Calculated properties

ωB97M-V/SMD//B3LYP-D4 with 12 explicit outer waters gives aqueous [TeOCl(OH)2(H2O)]⁻ (square pyramidal, singlet) a total intrinsic atomic orbital (IAO) charge on the outer waters of -0.32 e.

r²SCAN gives a Si monovacancy near the interface between Al$_{2}$O$_{3}$ and Si(001) (3.0 Å into the Si from interface 2, the lower (001) face of Si against Al2O3, at a site bonded to 4 Si, Fermi level at the VBM of Si, against Si) (remark: one site in one model; not checked against measurements) a defect formation energy E$_{f}$ for q = -1 of 4.52 eV.

r²SCAN+rVV10 gives the clean (001) surface of anatase TiO$_{2}$ with 10.9 O nm⁻² exchanged for F at a ratio of 2 F per O (periodic surface cell, 1.28 nm² in area) (remark: a rebuilt layer, which a real surface needn't reach; the starting surface has a lower form) an avg. Bader partial charge prior to modification, surface Ti binding 3 added F of 2.30 e, a q_Ti from Bader analysis, averaged over surface Ti with 3 bonded added F, after modification of 2.45 e, a mean d(Ti–O) of intact back bonds, pre-modification, surface Ti receiving 3 added F of 1.936 Å and a d$_{bb}$(Ti–O), mean over intact back bonds, after modification, surface Ti bonded to 3 added F of 1.974 Å.

RPBE on rescaled rev-vdW-DF2 geometries gives substitutional Pt at the Ti site 3.1 Å below the Si/Ti-terminated TiSi(210) surface (a > c > b) (remark: the same calculation in rev-vdW-DF2 missed its lab check on pure metals) a reaction energy ΔE for host + Pt(s) → Pt-substituted host + Ti(s) of 1.42 eV and a segregation energy relative to the equivalent site 5.1 Å below the surface (negative if this site is favored) of -0.22 eV.

harmonic transition-state theory on RPBE//rev-vdW-DF2 gives the reaction Ir(EtCp)(cod)* → Ir(cyclo[CCH2CH2CHCHCH2CH2CH])(EtCp)* + H* on Ir(211) precovered with 7.7 O per nm² (1.82 nm² cell, cod: 1,5-cyclooctadiene) (remark: the barrier may be too high, as the path starts above the reactants' lowest state; any barrier to entering the layer is left out; may be too fast, as any rise to the separated fragments isn't counted) a log10(s$_{r}$) at 300 °C, with s$_{r}$ the reactive sticking coefficient without blocking by the layer of -25.2.

r²SCAN predicts that Y at the (10-11)[1-210] symmetric tilt grain boundary in hcp Ru (substituting for Ru 2.3 Å from the boundary plane, one solute atom per 0.66 nm²) (remark: this method missed its lab check) has an E$_{seg}$ relative to a substitutional site in bulk Ru (negative if bound) of -0.44 eV.

r²SCAN+rVV10 gives the ligand transfer O* + COCl2 → O-COCl* + Cl*, which hands Cl to a top Hf atom (originally bonded to 6 O) on clean ($\bar{1}$11) facet of m-HfO$_{2}$ (periodic surface cell, 1.31 nm² in area) (remark: not checked against measurements) an adsorption energy before reaction (negative if bound) of -0.93 eV, a reaction energy relative to the separated reactants of -2.98 eV and a reaction energy relative to the separated reactants, at the most favorable site found of -3.17 eV.

CCSD(T)//ωB97X-D3(BJ) predicts that the gas-phase ion-pair formation e⁻ + SiI(NMe2)2 → Si(NMe2)2⁺ + I⁻ + e⁻ (remark: not checked against measurements) has a 0 K thermochemical threshold energy of 5.98 eV.

r²SCAN+rVV10 gives a shorted capacitor of wurtzite Ga0.67Sc0.33N (0001) between Ti-ended TiC(111) electrodes (8 cation planes thick, ordered alloy with zigzag chains of the rarer cation, rock-salt TiC strained to fit the film, single domain) (remark: the same calculation in HSE06 missed its lab check; the electrode is strained by up to 6.3%; an interface reacted; rough, as the potential in the film isn't linear) an electron Schottky barrier height with polarization pointing away from the interface of 1.21 eV, a conduction-band offset from the electrode Fermi level (P toward the interface) of 0.67 eV, a hole Schottky barrier height with polarization pointing away from the interface of 2.23 eV and a hole Schottky barrier height with polarization pointing toward the interface of 2.77 eV.

DD-PBE0 on HSE06 geometries gives Ge on Y's site next to Hf on Y's site in cubic Y2O3 (Ia-3) (charge -1, spin 1/2, on the Y site with 6 O at a mean 2.28 Å and the Y site with 6 O at a mean 2.28 Å, about C1 symmetry, nucleus: Hf with 6 O at 1.97 to 2.22 Å, part of the defect, 3.86 Å from the atom with the most spin) (remark: the isotropic part lacks core polarization) an A$_{iso}$(¹⁷⁷Hf) of -0.80 MHz and a ¹⁷⁷Hf anisotropic hyperfine parameter b (A∥ = a + 2b) of 0.06 MHz.

r²SCAN on HSE06 geometries predicts that a nearest-neighbor N$_{O}$–La$_{Zr}$ pair in HfZrO$_{4}$ (HZO) (No. 7) (polar orthorhombic phase, Hf and Zr in alternate (001) planes, charge +1, spin 1/2, on the O site with 2 Hf and 2 Zr at a mean 2.19 Å, about C1 symmetry, nucleus: O with 2 Hf at 2.15 to 2.36 Å and 2 Zr at 2.20 to 2.36 Å, 2.54 Å from the atom with the most spin) has an electric quadrupole interaction constant eQV_zz/h of O-17 of -0.56 MHz and a spin density integrated over the atom's Voronoi cell of 0.046 electrons.

r²SCAN gives In interstitial in a-Y$_{2}$O$_{3}$ (electron chemical potential at midgap) (remark: not checked against measurements; a learned potential made the glass) a stable charge state q of 1 e.